Computed values

With HSE06, we obtain for interstitial H in amorphous Ga-Zn oxide (Ga:Zn = 1:5) (mean over 17 sites with 2 Zn around the site) (remark: a learned potential made the glass; not checked against measurements) a lowest E_m for one H jump from metal to metal, charge -1 of 0.83 eV.
Calculations on the reaction [C2H3O2]* + MoOCl4 → Cl* + [C2H3O2]MoOCl3* at a full inhibitor layer of acetic acid (bound by AcOH + OH* → C2H3O2* + H2O; 5.4 per nm²), less one molecule per cell, on amorphous Al2O3 with 7.2 OH/nm² (1.11 nm² supercell) with HSE06-D3(BJ)//r2SCAN+rVV10 (remark: not checked against measurements; one patch of a glass that a learned potential made; the reference layer relaxed to a lower form; the slab has a lower form) yield a transition-state level, with the zero of energy at the separated reactants of 1.18 eV, an activation barrier from the adsorbed state of 2.21 eV and a reaction energy from the separated reactants to the adsorbed products of 0.01 eV.
With r2SCAN, we obtain for interstitial H diffusion in Re [P6_3/mmc, hexagonal] (at the highest-energy saddle point for 3D diffusion, H coordinated by 3 Re) an energy ħω of the lower of the two H modes transverse to the diffusion path (frozen lattice) of 232 meV and a ħω of H (stiffer of two modes perpendicular to the path, fixed host) of 240 meV.
With r2SCAN, we obtain for a Zn atom (bonded to 3 O; to 4 O without the defect; 2.62 Å from the defect) at an O vacancy (charge +2; the missing O was bonded to 2 Ga and 2 Zn; nearest metals Ga at 2.5 Å, Zn at 2.6 Å, Zn at 3.0 Å, Ga at 3.1 Å and Zn at 3.1 Å) in a-Ga-Zn-O (cation ratio Ga:Zn = 1:1) (remark: such values missed their lab check; a learned potential made the glass) a ⁶⁷Zn quadrupole coupling C_Q (eQV_zz/h) of 51.9 MHz and an EFG asymmetry parameter η of 0.04.
Calculations on an O atom (neighbours Ga at 1.91 Å (which has 5 O), Ga at 1.93 Å (5 O), In at 2.13 Å (5 O); 3.03 Å from the defect) at an O vacancy (charge 0; the missing O was bonded to 1 In and 2 Ga; nearest metals Ga at 2.0 Å, In at 2.0 Å, Ga at 2.7 Å, Ga at 3.2 Å and In at 3.5 Å) in a-In-Ga-O (cation ratio In:Ga = 3:1) with r2SCAN (remark: such values missed their lab check; a learned potential made the glass) yield a C_Q (e²qQ/h) of ¹⁷O of 3.58 MHz and an EFG asymmetry parameter η of 0.63.
Calculations on the band of the Ge-B stretch of BH2 bonded to two Ge (mixed with the skeletal bend at GeH bonded to B, Ge and two Si; the higher in wavenumber of 2 such; one mode per cell) at the reacting site after the step BH3(g) → BH2* + H* (at the two atoms of one dimer (bare Ge and bare Ge)) on Si(001)-2×1 surface without adsorbates (cell area 2.4 nm²) with PBEsol (remark: not checked against measurements; the product may have lower forms) yield an out-of-plane IR intensity per cell of 0.4 km/mol.
With HSE06, we obtain for a Zn substitutional on In in bixbyite In2O3 [Ia-3, cubic] (-1 charge state, on the C2 indium site) a shortest Zn–O distance around Zn (×2) of 2.09 Å, a stretching force constant between zinc and each of its 2 nearest oxygen atoms of 1.9 eV/Å², a 3rd to 4th shortest Zn–O interatomic distance of 2.22 Å, a Zn–O bond-stretching force constant k (3rd–4th closest O atoms) of -0.3 eV/Å², a Zn–O distance (5th to 6th nearest O atoms) of 2.25 Å and a radial spring constant between zinc and the 5th to 6th closest oxygen atoms of -0.2 eV/Å².
Calculations on an O atom (bonded to 1 Ga and 3 Zn; 3.05 Å from the defect) at an O vacancy holding two H (charge 0; as two H on metals; the missing O was bonded to 2 In, 1 Ga and 1 Zn; nearest metals Ga at 1.7 Å, Zn at 2.0 Å, In at 2.2 Å, In at 2.6 Å and Zn at 3.3 Å) in amorphous phase of InGaZnO4 (3 K/ps quench) with LAK on r2SCAN geometries (remark: such values missed their lab check; a learned potential made the glass) yield a C_Q (e²qQ/h) of ¹⁷O of 2.22 MHz.
With ωB97M-V//r2SCAN+rVV10, we obtain for the reaction O-H* + Hf(NO3)4 → O-Hf(NO3)3* + HNO3 on amorphous MoO3 with 4.1 × 10¹⁴ OH/cm² (model of Mo native oxide) (1.46 nm² supercell) (remark: not checked against measurements; a structure isn't fully relaxed; one patch of a glass that a learned potential made) a reaction energy from the separated reactants to the separated products of -0.52 eV.
With harmonic free energies on optB88-vdW//rev-vdW-DF2, we obtain for surface-bound NH3 on the (110) facet of tungsten (surface cell area 1.14 nm²) (remark: rough, and ignores reactions) an equilibrium surface coverage at 200 °C under 10 Pa of NH3 of 0.9 per nm², an equilibrium surface coverage at 300 °C under 10 Pa of NH3 of 0.0 per nm² and an equilibrium surface coverage at 400 °C under 10 Pa of NH3 of 0.0 per nm².
Calculations on the gas-phase dissociative ionization e⁻ + HfI4 → HfI3 + I⁺ + 2 e⁻ with r2SCAN-D4//ωB97X-D3(BJ) (remark: not checked against measurements; includes a large, rough spin-orbit shift) yield a thermochemical threshold at 0 K of 14.08 eV.
Calculations on dissociation of adsorbed (CH3)3CN into CH3C(CH3)CH3* and N* on Si-terminated t-WSi2(112) (tetragonal) with RPBE//rev-vdW-DF2 (remark: not checked against measurements) yield a reaction energy relative to isolated adsorbed species, without coadsorbate interactions of -0.87 eV.